First-principles data

formula & symmetry & system & theory & remark & formation energy [eV] \\
\hline
CuHf2Bi3 & P-4m2 & neutral Bi interstitial, 24-atom cell, from the pure elements & r²SCAN+SOC & doubtful: it includes the strain energy of another functional's geometry & 0.87 \\
Cd2HgTe3 & P-4m2 & neutral Cd vacancy (site 2 of 3), 24-atom cell, from the pure elements & HSE06 & doubtful: it includes the strain energy of another functional's geometry & 3.28 \\
Rb₂Zn₃O₄ & #15 & neutral oxygen monovacancy (site 1 of 2), 36-atom cell, from the pure elements & MACE-MPA-0+D3(BJ) (machine-learned potential) & - & 4.37 \\
Y₃TaPd₁₂ & #123 & neutral palladium monovacancy (site 1 of 5), 32-atom cell, from the pure elements & SOGGA & doubtful: it includes the strain energy of another functional's geometry & 2.01 \\